Computed values

## monoclinic Ba2Bi2O2Te3 (C2/m, #12)
GGA-PBEsol results
remark: doubtful
average electron effective mass: 0.23 m_e

## monoclinic Hf2TiSnS8 (C2/m, #12), two-dimensional crystal, 2 layers
optB88-vdW results
average electron effective mass: 0.37 m_e